First-principles data

With HISS, we obtain for orthorhombic CuFeSb2Te2 (space group No. 26) (remark: not the ground state) a largest spin moment on one atom of 2.892 μB and an energy of mixing from CuSbTe and FeSbTe in the Pnma structure of -2.622 meV/atom.
With hybrid DFT (HSE06), we obtain for the (110) surface of monoclinic Se4Ta2Ti (space group No. 12) (13.1-Å-thick slab) a largest spin moment on one atom of 1.413 μB.
With DFT (PBEsol), we obtain for monoclinic CrF5Mn (space group No. 15) a largest spin moment on one atom of 4.199 μB.
Calculations on tetragonal Al11Ca8NiO26 (space group No. 81) with mTASK yield a largest spin moment on one atom of 2.108 μB.
Calculations on trigonal BiCl6CoRb (space group No. 149) with hybrid DFT (HSE06) yield a largest spin moment on one atom of 2.739 μB.
With DFT (PBEsol), we obtain for the (101) surface of rutile MoO2 (space group No. 136) (7.8-Å-thick slab) (remark: doubtful: differences from other cells or methods may come from unequal k-meshes, smearings or other settings) a largest spin moment on one atom of 0.000 μB.
With DFT (r2SCAN), we obtain for the (100) surface of tetragonal Cs2F5MoO (space group No. 107) (9.7-Å-thick slab) a largest spin moment on one atom of 0.534 μB.
With DFT (r2SCAN), we obtain for a neutral Vac_H center (site 2 of 5) in triclinic F4H5InNO (space group No. 2) (24 atoms/cell) (remark: doubtful) a largest spin moment on one atom of 0.764 μB.
Calculations on monoclinic F6NaOs (space group No. 5) with BLYP yield a largest spin moment on one atom of 2.010 μB.
With DFT (PBEsol), we obtain for triclinic Cl6HgK2Mn (space group No. 2) (remark: not the ground state) a largest spin moment on one atom of 4.331 μB.
Calculations on the (100) surface of CuMoO4-III (space group No. 2) (13.9-Å-thick slab) with rVV10 (remark: not the ground state) yield a largest spin moment on one atom of 0.595 μB.
With hybrid DFT (HSE06), we obtain for the (11-20) surface of trigonal Co2Fe2NiPt (space group No. 164) (8.1-Å-thick slab) a largest spin moment on one atom of 3.438 μB.
With rev-vdW-DF2, we obtain for a neutral Vac_Te center in monoclinic Hf4S2Se5Te (space group No. 6) (48 atoms/cell) a largest spin moment on one atom of 0.011 μB.
With TM, we obtain for orthorhombic CrO4ScZn (space group No. 74) a largest spin moment on one atom of 2.722 μB.
Calculations on tetragonal Co3Ga4Mn (space group No. 123) with GAM yield a largest spin moment on one atom of 3.256 μB.
Calculations on Re incorporated on the Sn sublattice in Sr2SnO4 (strontium orthostannate) (space group Cmce, orthorhombic) (substitution level 1/4) with DFT (r2SCAN) (remark: doubtful: two programs disagree under PBEsol) yield a largest spin moment on one atom of 1.673 μB.
Calculations on a 2D form of CrPS3Te with DFT (LDA) yield a largest spin moment on one atom of 2.901 μB.
Calculations on the (10-10) surface of hexagonal CsVCl3 (space group P63/mmc) (12.4 Å film) with hybrid DFT (HSE06) (remark: not the ground state) yield a largest spin moment on one atom of 2.635 μB.
With hybrid DFT (HSE06), we obtain for trigonal F6InMnV (space group No. 149) a largest spin moment on one atom of 4.642 μB.
With DFT (r2SCAN), we obtain for Cs2RbMnO4 (space group Imm2) a largest spin moment on one atom of 1.555 μB.
Calculations on a (010)-oriented slab of CdF4Ni (~10 Å thick ({110} of the parent tetragonal lattice), outermost F replaced by Br) with DFT (r2SCAN) yield a largest spin moment on one atom of 1.757 μB.
Calculations on orthorhombic BrCoO2Sr (space group No. 63) with hybrid DFT (HSE06) yield a largest spin moment on one atom of 1.808 μB.
Calculations on the (10-10) surface of trigonal F6NiSn2 (space group No. 147) (20.3-Å-thick slab) with DFT (r2SCAN) yield a largest spin moment on one atom of 1.751 μB.
Calculations on matlockite-type CeClO with DFT (r2SCAN) yield a largest spin moment on one atom of 0.969 μB.
Calculations on the (11-20) surface of heterogenite (CoHO2) (space group No. 166) (11.4-Å-thick slab) with r2SCAN+rVV10 yield a largest spin moment on one atom of 2.742 μB.
With LDA+U, we obtain for rhombohedral F6MnSr (space group No. 166) a largest spin moment on one atom of 2.799 μB.
Calculations on monoclinic O6Ta2V (space group No. 12) with TM yield a largest spin moment on one atom of 2.592 μB.
Calculations on the (11-20) surface of CsScMnBr6 (space group P312) (3.4 Å film) with hybrid DFT (HSE06) yield a largest spin moment on one atom of 4.527 μB.
Calculations on trigonal I6VZr (space group No. 162) with DFT (LDA) (remark: not the ground state; doubtful: the moment doesn't fit the electron count, so bands are partly filled on this k-mesh) yield a largest spin moment on one atom of 2.627 μB.
Calculations on CaMnF6 (space group C2/m) with DFT (r2SCAN) yield a largest spin moment on one atom of 2.562 μB.
Calculations on triclinic O7P2V (space group No. 1) with r2SCAN+D3(BJ)-ATM yield a largest spin moment on one atom of 0.769 μB.
Calculations on trigonal BaFeIO6 (space group No. 149) with HSE12s (remark: not the ground state) yield a largest spin moment on one atom of 4.289 μB.